Computed values

[RPBE ΔSCF on r²SCAN+rVV10 geometries] distorted, bare (100) slab of cubic TaN, surface Ta atom (bonded to 5 N, and to O of the adsorbate; level with the adsorbate-free surface's top heavy atom; one of 2 alike) beside reacted O2 (split into 2 × O (on Ta)), coverage = 0.65/nm2 (remark: its lab check passed, but had no case like this; the thin slab distorts; the surface is metastable, as it has a lower form; the slab is probably too thin, so it may be 0.4 eV off; other products may be lower): tantalum 4f7/2 core-electron binding energy shift (ΔCEBE) from the same level in the substrate = 0.39 eV